First-principles data

The complex formed by a carbon monovacancy and a boron-on-carbon substitution (VC–BC) in 4H-SiC (4H polytype, charge 0, spin 1/2, on the quasi-cubic site of C and the quasi-cubic site of C, about C1 symmetry, nucleus: C with 4 Si at 1.86 to 1.90 Å, 1.86 Å from the atom with the most spin) was studied in HSE06, where its isotropic ¹³C hyperfine coupling constant equals 20.1 MHz, its ¹³C anisotropic hyperfine parameter b (A∥ = a + 2b) equals 2.96 MHz, its spin density integrated over the atom's Voronoi cell equals 0.032 electrons, its s-orbital spin population in the atom's PAW sphere equals 0.003 electrons and its spin-up minus spin-down p occupation in the atom's PAW sphere equals 0.014 electrons.